Compound  Case  Functional  Remark  Arrhenius activation energy of molecular desorption at 250 °C [eV]  lg(k_des/s⁻¹), molecular desorption, T = 150 °C  lg(k_des/s⁻¹), molecular desorption, T = 250 °C  lg(k_des/s⁻¹), molecular desorption, T = 350 °C
amorphous SiO₂ with 4.1 OH per 100 Å² of surface  W(CO)6 adsorbed on a full inhibitor layer of (dimethylamino)trimethylsilane (bound by SiMe3(NMe2) + H* → SiC3H9* + C2H7N; 2.8 per nm²), less one molecule per cell,, 1.45 nm² surface unit cell  transition-state theory on ωB97M-V//r2SCAN+rVV10  not checked against measurements; one patch of a glass that a learned potential made; the slab has a lower form; with estimated vibrations  0.56  9.9  11.2  12.0